Relaxed structures from a DFT study of the reaction Ti(N(CH3)2)2Cl2* → Ti(N(CH3)2)2Cl* + Cl* on Si-terminated C54-TiSi2(111) precovered with 7.3 CH3 per nm²

They can include metastable forms and reference structures, such as a clean host or a free molecule. Learned potentials proposed many of the starting structures, and made any amorphous part.

A slab (C10H30Si48Ti24), relaxed in rev-vdW-DF2 with the first 30 atoms held:
112
Lattice="11.8869 0 0 -3.2621 11.4608 0 0 0 27.5" pbc="T T F"
Si 0.07 2.651 6
Si 6.014 2.651 6
Si 2.945 6.471 6
Si 8.889 6.471 6
Si -0.123 10.292 6
Si 5.82 10.292 6
Si 3.042 1.896 6.934
Si 8.986 1.896 6.934
Si -0.026 5.716 6.934
Si 5.917 5.716 6.934
Si 2.849 9.536 6.934
Si 8.792 9.536 6.934
Ti 5.072 0.384 7.256
Ti 11.016 0.384 7.256
Ti 2.004 4.204 7.256
Ti 7.947 4.204 7.256
Ti -1.065 8.024 7.256
Ti 4.879 8.024 7.256
Ti -0.968 3.448 8.19
Ti 4.975 3.448 8.19
Ti 1.907 7.269 8.19
Ti 7.85 7.269 8.19
Ti -1.162 11.089 8.19
Ti 4.782 11.089 8.19
Si 1.062 1.936 8.512
Si 7.005 1.936 8.512
Si 3.937 5.757 8.512
Si 9.88 5.757 8.512
Si 0.868 9.577 8.512
Si 6.812 9.577 8.512
Si 3.982 1.227 9.445
Si 3.791 8.846 9.443
Si 9.917 1.217 9.466
Si 0.884 5.033 9.455
Si 6.86 5.038 9.473
Si -2.119 8.834 9.487
Si 2.919 3.464 9.685
Si 8.865 3.455 9.747
Si 5.781 7.266 9.749
Si 2.724 11.097 9.735
Si 8.679 11.066 9.686
Si -0.103 7.3 9.813
Si 2.801 6.458 10.441
Si -0.076 2.714 10.528
Si 8.822 6.508 10.527
Si 5.918 2.683 10.558
Si 5.694 10.334 10.556
Si -0.176 10.389 10.706
Ti 1.938 1.218 11.052
Ti 4.887 4.961 11.123
Ti 7.947 1.174 11.201
Ti -1.06 5.01 11.2
Ti 1.841 8.777 11.172
Ti 7.723 8.777 11.187
Ti 10.931 0.442 11.811
Ti 1.828 4.236 11.834
Ti 7.869 4.232 11.928
Ti 4.793 8.087 11.948
Ti 4.948 0.403 11.951
Ti -1.038 8.137 12.01
Si -2.274 10.391 12.019
Si 3.853 2.735 12.117
Si 3.752 10.377 12.203
Si 9.84 2.686 12.484
Si 6.65 6.484 12.493
Si 2.91 6.468 12.696
Si 0.371 2.429 13.034
Si 0.498 6.217 13.007
Si 9.034 6.457 13.005
Si 6.044 10.244 13.039
Si 6.046 2.738 13.077
Si 0.921 9.479 13.673
H 3.371 0.528 13.803
H -1.585 8.379 13.983
H 5.154 0.387 14.143
H 8.231 3.963 14.126
H 4.927 7.753 14.116
C 9.126 3.292 14.186
C 5.8 7.052 14.168
C 0.9 11.339 14.219
C -0.828 9.071 14.431
H 5.402 6.15 14.66
H -1.375 9.998 14.66
H 8.794 2.415 14.764
H 9.879 3.854 14.755
H 6.529 7.554 14.815
C 0.56 2.059 14.917
C 0.489 5.832 14.906
C 8.953 6.561 14.948
H 3.068 9.481 14.947
C 6.252 10.417 14.949
C 5.921 2.783 15.01
H 2.392 7.842 15.01
C 2.132 8.907 15.042
H 1.628 1.884 15.131
H -0.324 5.123 15.119
H 9.384 0.009 15.244
H -0.011 1.162 15.204
H 1.434 5.346 15.191
H 8.641 7.574 15.246
H 7.267 10.103 15.241
H 4.87 2.653 15.309
H 8.22 5.843 15.343
H 0.722 11.312 15.305
H 6.283 3.745 15.404
H 9.926 6.362 15.411
H -0.589 8.57 15.384
H 6.517 1.977 15.469
H 0.224 2.905 15.535
H 5.52 9.802 15.495
H 0.354 6.71 15.554
H 1.691 9.134 16.028
